Computed values

* OH adsorbed on fluorinated α-Al2O3(0001), with 15.3 bridging F per nm², coverage 0.73 per nm², intact: rev-vdW-DF2//r2SCAN+rVV10 (remark: not checked against measurements) adsorption energy (negative if bound) -0.11 eV
* dissociative electron ionisation of an isolated FeF₂ molecule into FeF⁺, atomic fluorine and 2 outgoing electrons: CCSD(T)//ωB97X-D3(BJ) (remark: not checked against measurements) thermochemical threshold energy at 0 K 14.04 eV
* clean Ru(0001) surface, reaction Hf(NMe2)4 → C8H23HfN4* + H* (by C-H scission; Hf(NMe2)4 = tetrakis(dimethylamido)hafnium) at a full inhibitor layer of HCOOH (bound by HCOOH → CHO2* + ½ H2; 7.6 per nm²), 1.57 nm² supercell, gas pressure 10 Pa: transition-state theory on rev-vdW-DF2//r2SCAN+rVV10 (remark: not checked against measurements; the inhibitors move aside, over an unknown barrier; with estimated vibrations) Arrhenius activation energy of the reaction from the adsorbed state (250 °C) 0.97 eV, log10 of the rate constant of the reaction from the adsorbed state in s⁻¹ (250 °C) -0.8, log10 of the reverse rate constant in s⁻¹ (250 °C) 4.8, log10 of the reaction probability per collision (250 °C) -13.3
* precursor complex in the gas-phase ligand metathesis of RhF₆ with Al(CH₃)₂Cl giving RhClF₅ and Al(CH₃)₂F, quartet spin state: ωB97X-D3(BJ) entropy at 298 K and 1 bar relative to the separated reactants -144.0 J/(mol K), F-Al distance (additional bond between the two reactants) 1.89 Å, F-Al Mayer bond order (additional bond between the two reactants) 0.49, total Hirshfeld charge on the first reactant's atoms -0.17 e, net spin population on the first reactant's atoms 2.01
* elementary step CH₂OH* + * → HCHO* + H* on RuAl(100) with Al termination: harmonic transition-state theory on RPBE//rev-vdW-DF2 log10 of the forward rate constant in s⁻¹ (200 °C) 7.6, log10 of the forward rate constant in s⁻¹ (300 °C) 8.5, log10 of the forward rate constant in s⁻¹ (400 °C) 9.1, log10 of the backward rate constant in s⁻¹ (300 °C, per site at unit coverages) 4.2
* Rh(CH2CHCHCH2)Cp adsorbed on Rh(111): rev-vdW-DF2 (remark: some starts fell apart, so it may be short-lived) zero-point energy change on adsorption -0.08 eV, net Bader charge on the adsorbate 0.07 e, work function change on adsorption (one adsorbate per 1.57 nm²) -1.04 eV, highest harmonic wavenumber of the adsorbate 3112 cm-1
* gaseous Ba(NEtMe)2: PBE0-D3(BJ) Ba-N distance (centre to ligand) 2.411 Å, intrinsic atomic orbital charge on the central Ba 1.91 e, Bader charge on the central Ba 1.50 e
* substrate-free ZrO₂ film 5 cation layers thick, cut parallel to the (101) plane of the non-polar Pbcn crystal, indices in the a, b, c = 5.0, 5.6, 5.2 Å setting, adsorbate-free: r2SCAN+rVV10 (remark: not checked against measurements; the Pbcn crystal isn't quite a minimum; the film left that phase as it relaxed, and what it became depends on the search) mean cation Bader charge in cation layer 1 (counted from the face with the higher vacuum level) 2.63 e, mean cation Bader charge in cation layer 2 (counted from the face with the higher vacuum level) 2.64 e, mean cation Bader charge in cation layer 3 (counted from the face with the higher vacuum level) 2.65 e, mean cation Bader charge in cation layer 4 (counted from the face with the higher vacuum level) 2.65 e, mean cation Bader charge in cation layer 5 (counted from the face with the higher vacuum level) 2.58 e
* an O vacancy near the interface of SiO2 on Si0.75Ge0.25(001) strained to Si, 5.6 Å into the amorphous SiO2 from interface 2, at a site bonded to 2 Si: DFT-HSE06 (remark: one site in one model) net spin moment (charge state 0) 0.00 μB, shortest distance across the vacancy, Si-Si (charge state 0) 2.47 Å
* Si(100)-(2×1)-H phase with all dimers doubly occupied as H–Si–Si–H, band of the Si-H stretch of SiH bonded to three Si (4 modes per cell) at the reacting site after the step Si-H* + MoCl5 → Si-MoCl4* + HCl, 1.2 nm² supercell: rev-vdW-DF2 (remark: the product may have lower forms) mean length of the stretching bonds 1.501 Å
* α-cristobalite SiO₂(101) surface with 4.9 single silanol groups per nm², band of the O-H stretch of OH bonded to Si (3 modes per cell) at the reacting site before the step O-H* + HfCl4 → O-HfCl3* + HCl, 1.6 nm² supercell: DFT-PBEsol (remark: not checked against measurements) infrared intensity (per cell, field normal to the surface) 4.5 km/mol
* gaseous BiF2⁻, triplet, anion of: bismuth difluoride: B2GP-PLYP-D3(BJ)//ωB97X-D3(BJ) (remark: a ground state's spin is unsure) electronic energy of the singlet relative to the triplet 0.05 eV
* In-Ga-O in the amorphous phase (In:Ga at. ratio 3:1), O atom (bonded to 3 In; 3.47 Å from the defect) at an O vacancy (charge +2; the missing O was bonded to 2 In and 1 Ga; nearest metals In at 2.5 Å, In at 2.6 Å, Ga at 2.9 Å, Ga at 3.1 Å and In at 3.5 Å): DFT-r2SCAN (remark: not checked against measurements; a learned potential made the glass; without the cell's charged background, about 0.2 eV higher per unit of positive charge; with the core hole its sign may differ) initial-state O 1s binding-energy shift (relative to its element's mean in the defect-free film) -0.04 eV, initial-state O 1s binding-energy shift (relative to the same atom without the defect) -0.04 eV
* bare (100) face of TiN, bis(ethylcyclopentadienyl)ruthenium adsorbed on a full inhibitor layer of 1,2,4-triazole (bound by triazole → C2H2N3* + ½ H2; 5.6 per nm²), 1.78 nm² supercell, gas pressure 10 Pa: transition-state theory on rev-vdW-DF2//r2SCAN+rVV10 (remark: not checked against measurements; with estimated vibrations) log10 of the equilibrium fractional coverage by the intact molecule, ignoring reactions (250 °C) -6.1
* MoO(OH)* fragmentation step giving MoO* + OH* on an Mo(110) slab: r2SCAN+rVV10//rev-vdW-DF2 (remark: this method puts whole depositions too far uphill) reaction energy (each species adsorbed separately) 0.10 eV
* HfSb₂ [P4/nmm, #129], r2SCAN lattice parameters and atomic positions: DFT-r2SCAN ballistic conductance per area (across the (001) plane) 0.203 ×10¹⁵ S/m², ballistic conductance per area (across the (100) plane) 0.486 ×10¹⁵ S/m², ballistic conductance per area (across the (110) plane) 0.439 ×10¹⁵ S/m², ballistic conductance per area (across the (101) plane) 0.449 ×10¹⁵ S/m², ballistic conductance per area (across the (111) plane) 0.426 ×10¹⁵ S/m²